Calculated properties

- SnZr2(101) surface [I4/mcm, #140], t_film = 4.4 Å: r2SCAN DOS near E_F (about ±0.2 eV) 1.145 states/eV per atom
- Zr2O [P-3m1]: r²SCAN+rVV10 DOS near E_F (about ±0.2 eV) 0.291 states/eV per atom, mean carrier speed at the Fermi energy 5.578 10⁵ m/s
- Ta2NiS4 [P-3m1]: r²SCAN-L DOS near E_F (about ±0.2 eV) 0.432 states/eV per atom, spin polarization near the Fermi level -4.39 %, maximum site-projected spin moment 0.839 Bohr magnetons
- Al4CuIr2(0001) surface [R-3m, #166], t_film = 13.3 Å: r2SCAN (remark: doubtful: the k-mesh, or the interpolation on it, may be too coarse) DOS near E_F (about ±0.2 eV) 0.209 states/eV per atom
- InAu8(100) surface [C2/m, #12], t_film = 17.2 Å: GAM DOS near E_F (about ±0.2 eV) 0.280 states/eV per atom
- PtRh4Ti5 [P4/mmm, #123]: r²SCAN+SOC DOS near E_F (about ±0.2 eV) 1.080 states/eV per atom
- Y8RuCu2 [C2/m], (100) surface, 8.1 Å film: r²SCAN+D3(BJ)-ATM DOS near E_F (about ±0.2 eV) 0.934 states/eV per atom
- Sn3Ni3Au(010) surface [Cm, #8], t_film = 10.0 Å: PBEsol DOS near E_F (about ±0.2 eV) 0.629 states/eV per atom
- Heusler ScPd2Sn [Fm-3m], (110) surface, 11.5 Å film: LDA DOS near E_F (about ±0.2 eV) 0.487 states/eV per atom
- CsCl-type CdAg(110) surface, t_film = 7.0 Å: LDA (remark: doubtful) DOS near E_F (about ±0.2 eV) 0.366 states/eV per atom
- Ni3Sb [I4/mmm], (100) surface, 5.5 Å film: HSE06 DOS near E_F (about ±0.2 eV) 0.591 states/eV per atom
- HfYN2(11-20) surface [R-3m, #166], t_film = 9.8 Å: r2SCAN (remark: doubtful) DOS near E_F (about ±0.2 eV) 0.374 states/eV per atom
- FeSi2 [P4/mmm], (001) surface, 5.1 Å film: TM DOS near E_F (about ±0.2 eV) 0.501 states/eV per atom
- ZnRh2Ir(100) surface [I-4m2, #119], t_film = 5.7 Å: TM DOS near E_F (about ±0.2 eV) 1.158 states/eV per atom
- PdSrBa2 [Immm, #71]: rev-vdW-DF2 DOS near E_F (about ±0.2 eV) 0.574 states/eV per atom
- Sn6Ni4Ca(001) surface [I-42m, #121], t_film = 4.7 Å: r2SCAN DOS near E_F (about ±0.2 eV) 0.651 states/eV per atom
- SnInAu2 [R3m, #160]: HSE06 DOS near E_F (about ±0.2 eV) 0.330 states/eV per atom, mean carrier speed at the Fermi energy 11.83 10⁵ m/s
- Ir2Sn3 [C2/c]: r2SCAN DOS near E_F (about ±0.2 eV) 0.341 states/eV per atom
- Al3Ca2(100) surface [Fdd2, #43], t_film = 10.1 Å: PBEsol DOS near E_F (about ±0.2 eV) 0.758 states/eV per atom
- In4CuPd2(10-11) surface [R-3m, #166], t_film = 3.6 Å: r²SCAN+SOC (remark: doubtful) DOS near E_F (about ±0.2 eV) 0.480 states/eV per atom
- Pb2Pd(100) surface [I4/mcm, #140], t_film = 17.2 Å: PBEsol DOS near E_F (about ±0.2 eV) 0.515 states/eV per atom
- AlAg3 [C2/c, #15]: HSE06 DOS near E_F (about ±0.2 eV) 0.228 states/eV per atom
- AlTi2HfN [Cmcm, #63]: PBEsol DOS near E_F (about ±0.2 eV) 0.510 states/eV per atom, Hill shear modulus 110.9 GPa, Hill Young's modulus E_H 268.0 GPa, Poisson's ratio (Voigt–Reuss–Hill average) 0.209, polycrystalline longitudinal sound velocity 6.460 km/s, transverse elastic wave velocity in the polycrystal 3.919 km/s
- BaCu2Al [R-3m], (11-20) surface, 12.8 Å film: HSE12 (remark: doubtful) DOS near E_F (about ±0.2 eV) 0.540 states/eV per atom
- Sc5Pd4Al [P4/mmm], (110) surface, 9.3 Å film: PBEsol DOS near E_F (about ±0.2 eV) 0.640 states/eV per atom
- Sc2MgBr6 [C2/m, #12], atomically thin sheet, 2 layers thick: HSE06+D3(BJ) DOS near E_F (about ±0.2 eV) 0.478 states/eV per atom
- ZnY6Se5(010) surface [C2/m, #12], t_film = 6.1 Å: HSE06 DOS near E_F (about ±0.2 eV) 0.455 states/eV per atom
- Ag4Ti(100) surface [I4/m, #87], t_film = 9.6 Å: PBEsol DOS near E_F (about ±0.2 eV) 0.760 states/eV per atom
- CuAuSi(110) surface [F-43m, #216], t_film = 6.1 Å: PBEsol DOS near E_F (about ±0.2 eV) 0.417 states/eV per atom
- PtTa(100) surface [Pmma, #51], t_film = 16.1 Å: v2-sregTM DOS near E_F (about ±0.2 eV) 0.671 states/eV per atom
- Ru2EuAs2(101) surface [I4/mmm, #139], t_film = 7.7 Å: PBEsol DOS near E_F (about ±0.2 eV) 1.415 states/eV per atom, spin polarization near the Fermi level 40.45 %, maximum site-projected spin moment 6.755 Bohr magnetons
- LaSb [P4/mmm, #123]: HSE06 (remark: doubtful) DOS near E_F (about ±0.2 eV) 0.341 states/eV per atom, mean carrier speed at the Fermi energy 4.181 10⁵ m/s